Simulation summary

surface reaction Ti(NH3)F3_ads → Ti(NH3)F2_ads + F_ads on TiN(100), N/Ti termination; RPBE//rev-vdW-DF2; barrier height from the adsorbed reactant to the transition state: 0.96 eV
tmeda adsorbed on Ni/Si-terminated NiSi(010) (axes b < a < c), tmeda: tetramethylethylenediamine; detailed balance with unit sticking on r2SCAN+rVV10//rev-vdW-DF2 (remark: the same calculation in rev-vdW-DF2 missed its lab check on binding energies); common logarithm of the desorption rate coefficient k_des in s⁻¹ at 200 °C: 0.5; common logarithm of the desorption rate coefficient k_des in s⁻¹ at 300 °C: 3.7; common logarithm of the desorption rate coefficient k_des in s⁻¹ at 400 °C: 5.9